Calculated properties

CoCu (space group P6̄m2, hexagonal), (101̄0)-plane biaxial strain: +2.25%, cell clamped out of plane by DFT (PBEsol) -> net spin moment 0.79 μB/atom